First-principles data

| compound | symmetry | functional | result |
|---|---|---|---|
| CuAg2Zn8 | #12 | r2SCAN | states at the Fermi level per eV per atom of its element (Cu 3d) 0.065; states at the Fermi level per eV per atom of its element (Ag 4d) 0.027; states at the Fermi level per eV per atom of its element (Zn 3d) 0.005 |
| Mg13Ag3 | #187 | r2SCAN | plasma frequency 6.07 eV; rms Fermi velocity 9.91 ×10⁵ m/s; resistivity times mean free path 13.9 ×10⁻¹⁶ Ω m²; lowest plasma frequency 6.02 eV; highest plasma frequency 6.09 eV; resistivity times mean free path along best axis 13.8 ×10⁻¹⁶ Ω m² |